{"formula": "AuCu₃", "sg": "Pmmm", "case": "neutral V_{Au}, 32-atom cell", "xc": "r²SCAN", "mean radial shift ⟨Δr⟩ of the defect's first neighbours (negative if inward) [angstrom]": -0.060, "maximum atomic displacement in the host lattice [angstrom]": 0.128}
{"formula": "(110) Ba₄Mg₅La surface", "sg": "P4/mmm", "case": "8.9 Å film", "xc": "SOGGA", "remark": "doubtful: it includes the strain energy of another functional's geometry", "surface energy per unit area [J m⁻²]": 0.55}